Ti2TaZn [P4/mmm, #123]
functional: BEEF-vdW
computed bandgap: 0.00 eV

CsLaTe2 [R-3m, #166], point defect Bi_Te, 1 in 14
functional: GGA-PBEsol
net magnetic moment of the simulation cell (spin only): 1 μ_B
maximum atom-resolved spin moment: 0.387 μ_B

TlAsTe2 [R3m, #160], point defect As_Te (q = 0) (site 1 of 2), 28-atom cell, from the pure elements
functional: GGA-PBEsol
energy of formation: 0.70 eV

hexagonal yttrium disilicide, point defect Li_Si, 12.5% Li
functional: r²SCAN
D(E) averaged from about 0.4 eV below to about 0.4 eV above EF: 0.347 states/eV per atom

Be2BO3F [R-3c, #167], point defect Se_O, 1 in 18
functional: HSE
computed largest energy gap near the Fermi level: 6.241 eV
computed HOMO-LUMO gap: 6.241 eV

AcOH (10-10) surface [R-3m, #166], 4.8 Å film
functional: HSE
CBM depth below vacuum: 1.88 eV

CeGa2 [P6/mmm], (11-20) surface, 8.4 Å film
functional: GGA-PBEsol
surface energy per unit area: 1.43 J/m2

Y2Al [Pnma], (001) surface, 4.7 Å film
functional: mBEEF
remark: doubtful: it includes the strain energy of another functional's geometry
surface energy per unit area: 1.19 J/m2

Ba2LaTaO6 [R-3, #148], point defect Ce_Ba, 25% Ce
functional: r²SCAN
net magnetic moment of the simulation cell (spin only): 2 μ_B
maximum atom-resolved spin moment: 1.212 μ_B

YSc2InN4 [Imma, #74]
functional: GGA-PBEsol
lowest optical-branch frequency at the BZ center (negative for an imaginary mode): 102.2 cm-1

USiS [P4/nmm, #129]
functional: GGA-PBEsol
lattice parameter a: 3.711 angstrom
unit-cell edge length c: 7.831 angstrom
density: 9.180 g cm⁻³
mean nearest-neighbour (NN) spacing: 2.645 angstrom
minimum nearest-neighbour distance: 2.624 angstrom
lab value: a = 3.767, c = 8.285 Å (tetragonal), density 8.42 g/cm³ (tetragonal, calculated from X-ray cell)

cubic double perovskite Ba2LuBiO6
functional: HSE
computed largest energy gap near the Fermi level: 3.433 eV
computed HOMO-LUMO gap: 3.433 eV